Simulation summary

CdZn₅S₄Te₂ [Cm]
functional: GGA-PBEsol
lowest optical phonon at the zone centre (negative if imaginary): 41.30 cm⁻¹

Sr₂Sn₄Sb₃As [Cm]
functional: r²SCAN
lowest optical phonon at the zone centre (negative if imaginary): 45.56 cm⁻¹

In6NP4As [R3]
functional: GGA-PBEsol
lowest optical phonon at the zone centre (negative if imaginary): 50.29 cm⁻¹

TaPtCu4 [F-43m]
functional: EAM (force field)
lowest optical phonon at the zone centre (negative if imaginary): 59.09 cm⁻¹

CaAg4P2 [Cmmm], at 2.5 GPa
functional: r²SCAN
lowest optical phonon at the zone centre (negative if imaginary): 75.42 cm⁻¹

TaV₂N [C2/m]
functional: HSE
lowest optical phonon at the zone centre (negative if imaginary): 179.9 cm⁻¹

LiVOsGe [F4̄3m]
functional: PET-MAD-S 1.6 (machine-learned potential)
lowest optical phonon at the zone centre (negative if imaginary): 194.7 cm⁻¹

Rb₂BiSbO₄ [C2], -1.5% uniaxial strain along [100]
functional: GGA-PBEsol
lowest optical phonon at the zone centre (negative if imaginary): 53.32 cm⁻¹
mean electronic relative permittivity: 3.932
long-wavelength refractive index (mean over directions): 1.983

Ga3Al2PAs4 [R3m], -2.4% uniaxial strain along [11-20]
functional: GFN1-xTB (tight binding)
lowest optical phonon at the zone centre (negative if imaginary): 36.20 cm⁻¹

SrMgIn4Pd2 [Immm]
functional: PET-OMat-S (machine-learned potential)
lowest optical phonon at the zone centre (negative if imaginary): 58.23 cm⁻¹

TiIrPt [P63/mmc]
functional: PET-OMAD-S (machine-learned potential)
lowest optical phonon at the zone centre (negative if imaginary): 86.56 cm⁻¹

ZnTl2SnSb4 [I-42m]
functional: r²SCAN
lowest optical phonon at the zone centre (negative if imaginary): 31.58 cm⁻¹